Simulation summary

1. AlYSi$_2$ (space group P-3m1): hybrid DFT (HSE06) calculated band gap 0.00 eV
2. Cu$_4$IrCo$_3$Hf$_4$Sc$_4$ (space group P-43m): DFT-PBEsol density of states within about 0.4 eV of the Fermi level 0.758 states/eV per atom, energy of mixing from ScHfIrCu and ScHfCoCu in the F-43m structure 1.211 meV/atom